Calculated properties

Q: What does r2SCAN meta-GGA give for Al3GaPd2Sc2 in #8?
A: The imaginary part of the interband dielectric function at 0.5 eV is 42, the imaginary part of the interband dielectric function at 0.75 eV is 29, the imaginary part of the interband dielectric function at 1 eV is 30, the imaginary part of the interband dielectric function at 1.25 eV is 32, the imaginary part of the interband dielectric function at 1.5 eV is 26 and the imaginary part of the interband dielectric function at 2 eV is 19.

Task: estimate the r2SCAN meta-GGA result for Co2FeGa in Fm-3m.
Answer: imaginary part of the interband dielectric function at 3 eV 15 and imaginary part of the interband dielectric function at 5 eV 6.2

Q: What does r2SCAN meta-GGA give for AlNi6Sc5 in #71?
A: The imaginary part of the interband dielectric function at 0.5 eV is 89, the imaginary part of the interband dielectric function at 0.75 eV is 29, the imaginary part of the interband dielectric function at 1 eV is 13, the imaginary part of the interband dielectric function at 1.25 eV is 8.5, the imaginary part of the interband dielectric function at 1.5 eV is 7.2 and the imaginary part of the interband dielectric function at 2 eV is 7.4.

Q: What does r2SCAN meta-GGA give for orthorhombic SnAg3?
A: The imaginary part of the interband dielectric function at 0.5 eV is 51, the imaginary part of the interband dielectric function at 0.75 eV is 29, the imaginary part of the interband dielectric function at 1 eV is 20, the imaginary part of the interband dielectric function at 1.25 eV is 22, the imaginary part of the interband dielectric function at 1.5 eV is 19 and the imaginary part of the interband dielectric function at 2 eV is 24.